Relaxed structures from a DFT study of In on Ge's site next to P on Ge's site in Ge (Fd-3m); at the measured lattice

They can include metastable forms, forms that only their symmetry keeps from distorting, and reference structures, such as a clean host or a free molecule. Many lattices were held, and may come from another functional. Learned potentials proposed many of the starting structures, and made any amorphous part.

A supercell with the defect (62 Ge, 1 In and 1 P atoms), relaxed in r2SCAN:
64
Lattice="-11.3141 0.0001 0 -0.0001 11.3155 0 0 0 -11.3156" pbc="T T T"
In -10.63 0.684 -10.635
Ge -4.969 0.702 -10.607
Ge -7.773 3.542 -10.625
Ge -2.149 3.561 -10.58
Ge -10.612 6.346 -10.607
Ge -4.951 6.364 -10.608
Ge -7.754 9.166 -10.58
Ge -2.128 9.188 -10.647
Ge -6.376 2.122 -9.192
Ge -0.773 2.171 -9.155
Ge -9.192 4.939 -9.192
Ge -3.555 4.97 -9.191
Ge -6.344 7.76 -9.191
Ge -0.678 7.798 -9.205
Ge -9.143 10.543 -9.155
Ge -3.517 10.637 -9.205
Ge -7.767 0.685 -7.768
Ge -2.134 0.734 -7.759
Ge -10.629 3.547 -7.768
Ge -4.955 3.533 -7.777
Ge -7.782 6.36 -7.777
Ge -2.122 6.378 -7.79
Ge -10.58 9.181 -7.759
Ge -4.937 9.193 -7.79
Ge -9.187 2.128 -6.382
Ge -3.55 2.118 -6.35
Ge -6.366 4.949 -6.367
Ge -9.196 7.765 -6.35
Ge -3.534 7.782 -6.37
Ge -0.699 10.617 -6.382
Ge -0.7 4.971 -6.35
Ge -6.344 10.615 -6.35
Ge -10.601 0.713 -4.966
Ge -7.778 3.536 -4.952
Ge -4.952 6.363 -4.953
Ge -2.117 9.198 -4.971
Ge -4.941 0.715 -4.939
Ge -2.127 3.526 -4.941
Ge -10.599 6.374 -4.939
Ge -7.789 9.189 -4.941
Ge -6.348 2.123 -3.55
Ge -9.191 4.967 -3.55
Ge -0.679 2.118 -3.526
Ge -3.539 4.945 -3.536
Ge -6.369 7.776 -3.536
Ge -0.73 7.77 -3.549
Ge -9.197 10.636 -3.526
Ge -3.546 10.585 -3.549
Ge -7.753 0.734 -2.14
Ge -2.129 0.67 -2.134
Ge -4.939 3.522 -2.119
Ge -10.581 3.562 -2.14
Ge -2.125 6.35 -2.119
Ge -7.793 6.376 -2.119
Ge -10.644 9.186 -2.135
Ge -4.965 9.191 -2.119
Ge -9.144 2.17 -0.778
P -0.794 10.521 -0.795
Ge -3.522 2.106 -0.68
Ge -0.71 4.934 -0.707
Ge -6.357 4.958 -0.707
Ge -9.209 7.793 -0.68
Ge -3.55 7.765 -0.723
Ge -6.381 10.605 -0.706

A supercell with the defect (62 Ge, 1 In and 1 P atoms), relaxed in HSE06:
64
Lattice="-11.3141 0.0001 0 -0.0001 11.3155 0 0 0 -11.3156" pbc="T T T"
In -10.631 0.684 -10.637
Ge -4.965 0.704 -10.606
Ge -7.773 3.542 -10.622
Ge -2.147 3.561 -10.584
Ge -10.61 6.35 -10.606
Ge -4.95 6.365 -10.608
Ge -7.754 9.168 -10.584
Ge -2.125 9.191 -10.646
Ge -6.373 2.123 -9.192
Ge -0.774 2.17 -9.156
Ge -9.192 4.941 -9.192
Ge -3.553 4.968 -9.194
Ge -6.346 7.763 -9.194
Ge -0.68 7.796 -9.204
Ge -9.144 10.542 -9.156
Ge -3.519 10.635 -9.204
Ge -7.771 0.687 -7.771
Ge -2.134 0.73 -7.759
Ge -10.627 3.544 -7.771
Ge -4.954 3.533 -7.777
Ge -7.781 6.361 -7.777
Ge -2.124 6.375 -7.788
Ge -10.584 9.182 -7.759
Ge -4.94 9.192 -7.788
Ge -9.189 2.125 -6.379
Ge -3.549 2.118 -6.353
Ge -6.366 4.949 -6.367
Ge -0.7 4.967 -6.353
Ge -9.197 7.766 -6.353
Ge -3.534 7.781 -6.369
Ge -6.348 10.616 -6.353
Ge -0.702 10.614 -6.379
Ge -10.604 0.71 -4.962
Ge -7.78 3.535 -4.952
Ge -4.953 6.362 -4.952
Ge -2.12 9.196 -4.966
Ge -4.943 0.713 -4.942
Ge -2.127 3.526 -4.942
Ge -10.601 6.372 -4.942
Ge -7.789 9.188 -4.942
Ge -6.35 2.121 -3.55
Ge -9.193 4.965 -3.55
Ge -0.682 2.118 -3.526
Ge -3.537 4.947 -3.536
Ge -6.367 7.778 -3.536
Ge -0.727 7.771 -3.547
Ge -9.196 10.634 -3.526
Ge -3.544 10.589 -3.547
Ge -7.754 0.73 -2.138
Ge -2.126 0.669 -2.129
Ge -4.942 3.524 -2.121
Ge -10.584 3.561 -2.138
Ge -7.791 6.373 -2.121
Ge -2.124 6.353 -2.119
Ge -10.645 9.189 -2.129
Ge -4.962 9.192 -2.119
Ge -9.143 2.172 -0.779
P -0.793 10.522 -0.794
Ge -3.523 2.11 -0.683
Ge -0.708 4.938 -0.707
Ge -6.357 4.958 -0.705
Ge -9.204 7.792 -0.683
Ge -3.546 7.769 -0.722
Ge -6.376 10.607 -0.707

A supercell with the defect (62 Ge, 1 In and 1 P atoms), relaxed in PBEsol:
64
Lattice="-11.3141 0.0001 0 -0.0001 11.3155 0 0 0 -11.3156" pbc="T T T"
In -10.633 0.681 -10.642
Ge -4.967 0.703 -10.606
Ge -7.774 3.54 -10.62
Ge -2.149 3.561 -10.582
Ge -10.611 6.348 -10.606
Ge -4.952 6.363 -10.609
Ge -7.754 9.166 -10.582
Ge -2.125 9.19 -10.644
Ge -6.373 2.123 -9.191
Ge -0.77 2.168 -9.161
Ge -9.192 4.942 -9.191
Ge -3.553 4.97 -9.193
Ge -6.345 7.762 -9.193
Ge -0.679 7.797 -9.203
Ge -9.146 10.545 -9.161
Ge -3.518 10.637 -9.203
Ge -7.772 0.687 -7.772
Ge -2.131 0.731 -7.761
Ge -10.627 3.543 -7.772
Ge -4.953 3.533 -7.776
Ge -7.782 6.362 -7.776
Ge -2.123 6.376 -7.788
Ge -10.583 9.184 -7.761
Ge -4.939 9.192 -7.787
Ge -9.189 2.126 -6.38
Ge -3.548 2.117 -6.354
Ge -6.366 4.949 -6.367
Ge -0.698 4.967 -6.354
Ge -9.198 7.767 -6.354
Ge -3.534 7.781 -6.368
Ge -6.348 10.617 -6.353
Ge -0.701 10.615 -6.38
Ge -10.604 0.711 -4.962
Ge -7.78 3.535 -4.951
Ge -4.953 6.362 -4.951
Ge -2.118 9.197 -4.966
Ge -4.943 0.716 -4.942
Ge -2.128 3.526 -4.943
Ge -10.599 6.372 -4.942
Ge -7.788 9.187 -4.943
Ge -6.35 2.122 -3.549
Ge -0.681 2.12 -3.526
Ge -3.538 4.948 -3.535
Ge -9.193 4.964 -3.549
Ge -6.367 7.778 -3.535
Ge -0.726 7.771 -3.548
Ge -9.195 10.634 -3.527
Ge -3.544 10.589 -3.548
Ge -7.754 0.731 -2.137
Ge -2.128 0.671 -2.131
Ge -4.942 3.523 -2.121
Ge -10.583 3.561 -2.137
Ge -7.792 6.373 -2.121
Ge -2.124 6.353 -2.118
Ge -10.643 9.187 -2.131
Ge -4.962 9.191 -2.118
Ge -9.144 2.171 -0.776
P -0.793 10.522 -0.794
Ge -3.524 2.109 -0.681
Ge -0.71 4.937 -0.707
Ge -6.36 4.955 -0.706
Ge -9.205 7.792 -0.681
Ge -3.547 7.768 -0.72
Ge -6.378 10.606 -0.707

A supercell with the defect (62 Ge, 1 In and 1 P atoms), relaxed in RPBE:
64
Lattice="-11.3141 0.0001 0 -0.0001 11.3155 0 0 0 -11.3156" pbc="T T T"
In -10.633 0.681 -10.642
Ge -4.967 0.703 -10.607
Ge -7.774 3.541 -10.621
Ge -2.149 3.562 -10.583
Ge -10.611 6.348 -10.607
Ge -4.951 6.364 -10.609
Ge -7.753 9.166 -10.583
Ge -2.124 9.191 -10.646
Ge -6.374 2.123 -9.191
Ge -0.773 2.17 -9.159
Ge -9.192 4.941 -9.191
Ge -3.554 4.97 -9.191
Ge -6.345 7.761 -9.191
Ge -0.679 7.798 -9.204
Ge -9.144 10.543 -9.159
Ge -3.517 10.636 -9.204
Ge -7.771 0.687 -7.771
Ge -2.132 0.731 -7.76
Ge -10.628 3.544 -7.771
Ge -4.953 3.533 -7.777
Ge -7.782 6.362 -7.777
Ge -2.122 6.377 -7.789
Ge -10.584 9.183 -7.76
Ge -4.938 9.193 -7.789
Ge -9.189 2.126 -6.38
Ge -3.549 2.117 -6.353
Ge -6.366 4.949 -6.367
Ge -0.7 4.968 -6.352
Ge -9.197 7.766 -6.353
Ge -3.534 7.781 -6.368
Ge -6.347 10.615 -6.352
Ge -0.701 10.615 -6.38
Ge -10.604 0.711 -4.963
Ge -7.78 3.535 -4.951
Ge -4.953 6.362 -4.952
Ge -2.118 9.197 -4.967
Ge -4.942 0.714 -4.941
Ge -2.127 3.526 -4.943
Ge -10.6 6.373 -4.941
Ge -7.789 9.188 -4.943
Ge -6.349 2.123 -3.55
Ge -0.681 2.119 -3.525
Ge -3.538 4.947 -3.536
Ge -9.192 4.965 -3.55
Ge -6.367 7.777 -3.536
Ge -0.728 7.771 -3.547
Ge -9.196 10.634 -3.525
Ge -3.544 10.588 -3.547
Ge -7.753 0.73 -2.138
Ge -2.126 0.671 -2.13
Ge -4.941 3.523 -2.12
Ge -10.584 3.562 -2.138
Ge -7.792 6.374 -2.12
Ge -2.124 6.353 -2.118
Ge -10.643 9.189 -2.13
Ge -4.962 9.192 -2.118
Ge -9.143 2.171 -0.779
P -0.795 10.52 -0.795
Ge -3.523 2.108 -0.682
Ge -0.71 4.936 -0.706
Ge -6.359 4.956 -0.706
Ge -9.207 7.792 -0.682
Ge -3.547 7.768 -0.721
Ge -6.379 10.605 -0.706
